[MN12-L] GeSiC (P-3m1), neutral carbon vacancy (VC), supercell size: 24 atoms: DOS within ~0.4 eV of EF = 0.144 states/eV per atom
[HSE06] La2Ru2Zn (C2/m), neutral La-on-Ru antisite, 30-atom cell: DOS within ~0.4 eV of EF = 0.530 states/eV per atom
[PBEsol] BaRu2BP (I4mm), neutral boron vacancy (VB), supercell size: 25 atoms: DOS within ~0.4 eV of EF = 0.563 states/eV per atom
[HSE06] Zr2ZnPd8Ag (I4mm), middle dopant–dopant configuration: DOS within ~0.4 eV of EF = 0.157 states/eV per atom